Computed values

atomic S on the Al-terminated Al3Ta(110) surface, 1.4 S atoms/nm², most stable site by RPBE on rescaled rev-vdW-DF2 geometries (remark: the same calculation in rev-vdW-DF2 missed its lab check on pure metals) -> adsorption energy (S taken from gaseous H2S minus H2, negative if exothermic) -1.53 eV